Computed values

* IrOI⁻ formation by electron attachment to gas-phase IrOI2 with loss of a neutral iodine atom: r²SCAN-D4//ωB97X-D3(BJ) (remark: not checked against measurements; includes a large, rough spin-orbit shift; a ground state's spin is unsure) thermodynamic threshold (T = 0 K) -0.12 eV
* wurtzite cadmium sulfide in P63mc, W on the Cd site: r²SCAN+rVV10 (remark: this charge state isn't settled) dNN(W–S) at q = +1 2.35 Å, W displacement from the ideal lattice site, charge state +1 0.10 Å
* SiH3N(CH3)2 + Zn(C2H5)2 → SiH2(CH2CH3)(N(CH3)2) + ZnH(C2H5) (ligand exchange, gas phase): transition-state theory with Eckart tunneling on PBE0-D3(BJ)//ωB97X-D3(BJ) (remark: not checked against measurements) log₁₀ of the second-order rate constant (cm³ molecule⁻¹ s⁻¹) in the infinite-pressure limit at 100 °C -27.6, log₁₀ of the second-order rate constant (cm³ molecule⁻¹ s⁻¹) in the infinite-pressure limit at 200 °C -25.3, log₁₀ of the second-order rate constant (cm³ molecule⁻¹ s⁻¹) in the infinite-pressure limit at 300 °C -23.7, log₁₀ of the second-order rate constant (cm³ molecule⁻¹ s⁻¹) in the infinite-pressure limit at 400 °C -22.6
* alpha-gallium nitride, W on the Ga site, total spin moment of 1 μB in the +2 charge state and 2 μB in the +1 charge state: HISS (remark: such barriers missed their lab check, and real ones can be far lower) ΔEb for electron capture, q = +2 (classical, from potential energy curves along the configuration coordinate) 0.58 eV, activation barrier for capture of an electron at charge +2, Marcus model 0.51 eV, Marcus hole-capture barrier, q = +1 0.71 eV
* amorphous Al2O3 with 7.2 OH per 100 Å² of surface, reaction O-H* + GaCl3 → O-GaCl2* + HCl, 1.11 nm² supercell: optB88-vdW//r²SCAN+rVV10 (remark: not checked against measurements; one patch of a glass that a learned potential made; other bonds change too; the slab has a lower form) reaction energy from the separated reactants to the adsorbed products -1.04 eV, reaction energy to the fully separated products, referenced to the separated reactants -0.64 eV, gaseous product desorption energy 0.41 eV
* trifluoroacetylacetone (enol) adsorbed on bare W(110), non-dissociative adsorption, θ = 0.88 nm⁻²: vdW-DF2 shortest O-W bond length between adsorbate and surface 2.03 Å
* hydroxylated m-ZrO2(-111) with 4.5 bridging OH/nm², reaction [C5H7O2]* + Hf(NMe2)4 → NMe2* + [C5H7O2]Hf(NMe2)3* (Hf(NMe2)4 = tetrakis(dimethylamido)hafnium) at a full inhibitor layer of acetylacetone (enol) (bound by Hacac + OH* → C5H7O2* + H2O; 3.0 per nm²), 1.33 nm² supercell, gas pressure 10 Pa: transition-state theory on r²SCAN+rVV10 (remark: not checked against measurements; from a constrained structure, not a true saddle; the final products' energy is unknown; with estimated vibrations) log10(net TOF / s⁻¹) at 150 °C, without competing reactions -47.9, log10(net TOF / s⁻¹) at 250 °C, without competing reactions -40.3, log10(net TOF / s⁻¹) at 350 °C, without competing reactions -35.1
* a-InZnO (In:Zn = 5:1), In atom (bonded to 5 O; to 4 O without the defect; 3.42 Å from the defect) at an O vacancy (charge +2; the missing O was bonded to 4 In; nearest metals In at 2.1 Å, In at 2.2 Å, In at 2.3 Å, In at 2.3 Å and In at 3.4 Å): HSE06 on r²SCAN geometries (remark: such values missed their lab check, which had only other elements; a learned potential made the glass; includes a lasting rearrangement of the glass; the sign means little, as η is near 1) quadrupole coupling constant C_Q of ¹¹⁵In 298 MHz
* gas-phase reaction RhBr3 + H2 → RhHBr2 + HBr: r²SCAN-D4//PBE0-D3(BJ) (remark: not checked against measurements; a ground state's spin is unsure) 298 K reaction enthalpy 32.1 kJ mol⁻¹
* Ta3AlC2 MAX phase: DFT (r2SCAN) (remark: not checked against measurements) electron-phonon coupling constant λ 0.0790, λtr along the a axis 0.0771, transport EPC constant λtr (c axis) 0.0797, Allen-Dynes logarithmic average phonon frequency 22.4 meV
* amorphous indium gallium zinc oxide with an atomic ratio of In:Ga:Zn = 1:3:2, Zn atom (bonded to 4 O at 1.94 to 2.02 Å), sample 4, generated by quenching, no defect introduced: HSE06 on r²SCAN geometries (remark: such values missed their lab check; a learned potential made the glass; the sign means little, as η is near 1) ⁶⁷Zn quadrupolar coupling constant C_Q -14.6 MHz
* organosilicate glass (SiCOH) with one methyl group to three Si (modelled as Si30C10O55H30), reaction Si-CH3 + H2 → Si-H + CH4 of one molecule with one Si-CH3 bond, at one 1.84 Å bond picked as typical, with the attacked Si bonded to 3 O and 1 C, and the leaving C to 3 H and 1 Si at angles of 111°, 111° and 111° to the bond: rev-vdW-DF2 on r²SCAN+rVV10 geometries (remark: the same calculation in r2SCAN+rVV10 missed its lab check on reaction energies; the glass is a bond-switching model) ΔEr (free gas + empty glass → reacted glass + free gaseous byproduct, < 0 if favorable) 0.05 eV